First-principles data

Within PET-MAD-S 1.6 (machine-learned potential), Mg3Hg3Se2S4 (space group Cm) is found to have a bulk modulus of 52 GPa.
ordered CdBr0.25Cl1.75 (space group Pm) was studied in rVV10, where its shear modulus (Hill average) equals 10.63 GPa, its Young's modulus (Hill average) equals 27.82 GPa, its highest zone-centre vibration of the computed cell equals 228.7 cm⁻¹, its energy of mixing from CdBr2 and CdCl2 in the R-3m structure equals 1.988 meV/atom and its Poisson's ratio (Hill average) equals 0.309.